DFT results

amorphous SiO2 surface bearing 4.1 OH per square nanometer, etch step (*O)2SiF2 + PF3(g) → (*O)SiF3 + *OPF2 (PF3 breaking the Si-O back bond; once the site has reacted with 1 HF), at the Si that starts bonded to F at 1.57, F at 1.58, O at 1.60 and O at 1.61 Å, whose 1.61 Å bond breaks, 1.45 nm² cell | HSE06-D3(BJ)//r²SCAN+rVV10 with a CCSD(T) cluster correction (remark: not checked against measurements; one patch of a glass that a learned potential made; one site of one small amorphous model; the surface is metastable, as it has a lower form) | adsorption energy before reaction (negative if bound): -0.56 eV | reaction energy (from the separated reactants to the product): -0.26 eV
Si(111), with one F on each top Si atom, etch step (*Si)3Si• + C2F6(g) → (*Si)3SiF + CF3(CF2)(g) (the dangling bond taking F from C2F6), 1.15 nm² cell | rev-vdW-DF2//r²SCAN+rVV10 (remark: not checked against measurements) | adsorption energy before reaction (negative if bound): -0.20 eV | reaction energy (from the separated reactants to the separated products): -0.35 eV | reaction energy (from the separated reactants to the adsorbed products, before desorption): -0.49 eV | desorption energy of the gaseous product: 0.14 eV